First-principles data

r2SCAN-L run on Sb2AsTeS (No. 12) (remark: doubtful: it includes the strain energy of another functional's geometry) finished: energy of mixing from Sb2AsS2 and Sb2AsTe2 in the C2/m structure = -0.972 meV/atom